orthorhombic Pb3C2Ge [No. 20] | r2SCAN (remark: doubtful: it includes the strain energy of another functional's geometry) | formation energy from the elements 1.08 eV atom⁻¹